[DFT (PBEsol)] ordered SrGa1.5Al0.5 (space group Cm): electronic density of states near the Fermi level (within about 0.2 eV) = 0.244 states/eV per atom, G_VRH = 36.71 GPa, VRH-averaged elastic modulus E = 87.72 GPa, direction-averaged ω_p = 2.750 eV, direction-averaged ρλ = 41.24 10⁻¹⁶ Ω m², ν_H = 0.195
[DFT (PBEsol)] Ta2RuAl (space group Immm), keeping the Mo2RuAl lattice: electronic density of states near the Fermi level (within about 0.2 eV) = 0.624 states/eV per atom, Fermi-surface average of v_F = 4.194 10⁵ m/s, direction-averaged ω_p = 5.039 eV, direction-averaged ρλ = 9.954 10⁻¹⁶ Ω m²
[hybrid DFT (HSE06)] AgBTe2 (space group C2/m): electronic density of states near the Fermi level (within about 0.2 eV) = 0.248 states/eV per atom
[hybrid DFT (HSE06)] TaIrAu (space group Imm2): electronic density of states near the Fermi level (within about 0.2 eV) = 0.370 states/eV per atom, Fermi-surface average of v_F = 5.889 10⁵ m/s
[hybrid DFT (HSE06)] BaRhIrGa2 (space group I-4m2): electronic density of states near the Fermi level (within about 0.2 eV) = 0.179 states/eV per atom
[WC] Au2InSn (space group I-4m2), keeping the Au2PdSn lattice: electronic density of states near the Fermi level (within about 0.2 eV) = 0.337 states/eV per atom, Fermi-surface average of v_F = 10.71 10⁵ m/s
[rSCAN] CaIr2O6 (space group P-31m): electronic density of states near the Fermi level (within about 0.2 eV) = 0.507 states/eV per atom, spin polarization near the Fermi level = -90.68 %, largest on-site spin moment = 1.093 μB
[DFT (r2SCAN)] CaLu2SbN (space group P4/mmm), keeping the CaLa2SbN lattice: electronic density of states near the Fermi level (within about 0.2 eV) = 0.878 states/eV per atom, direction-averaged ω_p = 4.749 eV, unscreened plasma energy in the basal plane = 4.434 eV, bare c-axis plasma frequency ω_p,c = 5.324 eV, direction-averaged ρλ = 11.36 10⁻¹⁶ Ω m², resistivity–mean free path product in the basal plane = 12.55 10⁻¹⁶ Ω m²
[DFT (PBEsol)] WAg2Ni (space group P4/mmm): electronic density of states near the Fermi level (within about 0.2 eV) = 1.291 states/eV per atom, Fermi-surface average of v_F = 2.671 10⁵ m/s
[OFR2] ordered Sn0.5Ge0.2Si0.3 (space group Imm2), (100) biaxial strain, ε = -0.8%: electronic density of states near the Fermi level (within about 0.2 eV) = 0.093 states/eV per atom
[hybrid DFT (HSE06)] Ca3Cd2As4 (space group C2/m): electronic density of states near the Fermi level (within about 0.2 eV) = 0.035 states/eV per atom
[TM] TiNbMoCu (space group F-43m), (001) biaxial strain, ε = -1%: electronic density of states near the Fermi level (within about 0.2 eV) = 0.994 states/eV per atom, Fermi-surface average of v_F = 3.307 10⁵ m/s
[hybrid DFT (HSE06)] SrLaIr (space group Cmcm): electronic density of states near the Fermi level (within about 0.2 eV) = 0.627 states/eV per atom
[DFT (r2SCAN)] Ta3Ag (space group Pm-3n): electronic density of states near the Fermi level (within about 0.2 eV) = 1.463 states/eV per atom
[HSE12s] SrPdAuAg (space group I-4m2): electronic density of states near the Fermi level (within about 0.2 eV) = 0.231 states/eV per atom, Fermi-surface average of v_F = 9.758 10⁵ m/s
[HISS] MoAlSi (space group P3212): electronic density of states near the Fermi level (within about 0.2 eV) = 0.407 states/eV per atom
[DFT (PBEsol)] VNbWC3 (space group I4mm), +1% strain applied along the [100] axis: electronic density of states near the Fermi level (within about 0.2 eV) = 0.481 states/eV per atom, E_strained − E_unstrained = 1.411 meV/atom, uniaxial stress (+ tensile, − compressive) = 4.526 GPa
[DFT (LDA)] Ta3Cu (space group Cmmm): electronic density of states near the Fermi level (within about 0.2 eV) = 0.777 states/eV per atom, Fermi-surface average of v_F = 4.422 10⁵ m/s
[HSE12s] Ca2AgSn (space group Fm-3m): electronic density of states near the Fermi level (within about 0.2 eV) = 0.364 states/eV per atom, Fermi-surface average of v_F = 6.599 10⁵ m/s
[LDA (VWN)] VB2 (space group R-3m): electronic density of states near the Fermi level (within about 0.2 eV) = 0.198 states/eV per atom
[hybrid DFT (HSE06)] WMoRuPt (space group Ama2): electronic density of states near the Fermi level (within about 0.2 eV) = 0.353 states/eV per atom
[hybrid DFT (HSE06)] ordered ZnGa0.5Al0.5 (space group C2/m), under 4 GPa: electronic density of states near the Fermi level (within about 0.2 eV) = 0.268 states/eV per atom, Fermi-surface average of v_F = 15.01 10⁵ m/s
[DFT (LDA)] FeZn5 (space group R32) (remark: not the ground state): electronic density of states near the Fermi level (within about 0.2 eV) = 0.753 states/eV per atom, spin polarization near the Fermi level = -56.56 %, largest on-site spin moment = 1.333 μB
[DFT (LDA)] Co3Si (space group P63/mmc): electronic density of states near the Fermi level (within about 0.2 eV) = 1.086 states/eV per atom
[DFT (LDA)] Ba2ZnWS6 (space group Fm-3m): electronic density of states near the Fermi level (within about 0.2 eV) = 0.240 states/eV per atom
[MS-PBEl] PdNiSi2 (space group Pmn21), keeping the CoNiSi2 lattice: electronic density of states near the Fermi level (within about 0.2 eV) = 0.258 states/eV per atom
[DFT (r2SCAN)] CaLaPd2Sb2 (space group P-3m1): electronic density of states near the Fermi level (within about 0.2 eV) = 0.385 states/eV per atom, G_VRH = 28.31 GPa, VRH-averaged elastic modulus E = 74.90 GPa, C11 = 145.8 GPa, C12 = 97.42 GPa, C13 = 36.56 GPa
[hybrid DFT (HSE06)] HfZr3P2 (space group I4mm), on the lattice of HfTi3P2: electronic density of states near the Fermi level (within about 0.2 eV) = 0.373 states/eV per atom
[DFT (r2SCAN)] Ca6PtAg (space group Amm2): electronic density of states near the Fermi level (within about 0.2 eV) = 0.722 states/eV per atom
[hybrid DFT (HSE06)] Ta4C (space group I41/amd): electronic density of states near the Fermi level (within about 0.2 eV) = 0.310 states/eV per atom
[vdW-DF-cx] MnP-type WP: electronic density of states near the Fermi level (within about 0.2 eV) = 0.401 states/eV per atom
[hybrid DFT (HSE06)] ordered Sr0.5Ca1.5Zn (space group P4mm): electronic density of states near the Fermi level (within about 0.2 eV) = 0.656 states/eV per atom, G_VRH = 15.29 GPa, VRH-averaged elastic modulus E = 37.41 GPa, C11 = 41.81 GPa, C12 = 11.86 GPa, C13 = 15.83 GPa